Calculations on the GaCl(AsH₃) + Cl⁺ + 2e⁻ channel in the electron ionization of gas-phase GaCl₂(AsH₃) with r²SCAN-D4//ωB97X-D3(BJ) (remark: not checked against measurements) yield a reaction threshold energy from thermochemistry at 0 K of 15.54 eV. With ωB97M-V//ωB97X-D3(BJ), we obtain for the gas-phase dissociative electron attachment e⁻ + SiH3(iPr) → SiH2(iPr) + H⁻ (remark: not checked against measurements) a reaction threshold energy from thermochemistry at 0 K of 3.20 eV. With r²SCAN-D4//ωB97X-D3(BJ), we obtain for the gas-phase ion-pair formation e⁻ + PCl2(NHMe) → PCl2⁻ + NHMe⁺ (rearranged) + e⁻ (remark: not checked against measurements) a reaction threshold energy from thermochemistry at 0 K of 7.80 eV. With ωB97M-V//ωB97X-D3(BJ), we obtain for the reaction Si(CF₃)Cl₃(g) + e⁻ → SiCl₃⁻(g) + CF₃⁺(g) + e⁻ (remark: not checked against measurements) a reaction threshold energy from thermochemistry at 0 K of 9.60 eV.